Calculated properties

Within r2SCAN+rVV10, a substitutional Au impurity at the As site in As2Se3 (C2/m) (at the 4i position with 3 Se nearest neighbours at 2.47 Å on average) is found to have a nearest-neighbour distance dNN of Au (neighbour: Se), charge +2 of 2.54 angstrom, an off-center displacement of Au (charge state +2) of 0.55 angstrom, a nearest-neighbour distance dNN of Au (neighbour: Se), charge 0 of 2.57 angstrom, an off-center displacement of Au (charge state 0) of 0.62 angstrom, a nearest-neighbour distance dNN of Au (neighbour: Se), charge -2 of 2.44 angstrom and an off-center displacement of Au (charge state -2) of 1.07 angstrom.